| Crystal | Case | Theory | Remark | C_Q(⁷¹Ga) [MHz] | Quadrupolar asymmetry |
|---|---|---|---|---|---|
| amorphous phase of InGaZnO4 (270 K/ps quench) | Ga atom (bonded to 5 O; 3.94 Å from the defect) at an O vacancy holding two H (charge +2; as one H on metal and a hydroxyl; the missing O was bonded to 3 Zn; nearest metals Zn at 1.8 Å, Zn at 2.2 Å, Zn at 2.5 Å, Zn at 3.2 Å and In at 3.7 Å) | r2SCAN meta-GGA | such values missed their lab check; a learned potential made the glass | -9.6 | 0.57 |